{"compound": "cubic cobalt", "space_group": "Fm-3m", "system": "interstitial-interstitial C–N complex, 108-site supercell, C–N distance 4.97 Å, no shared host neighbors, C coordinated by 6 Co and N by 6 Co", "method": "r²SCAN", "atomic magnetic moment of carbon [μB]": 0.15, "atomic magnetic moment of nitrogen [μB]": 0.03}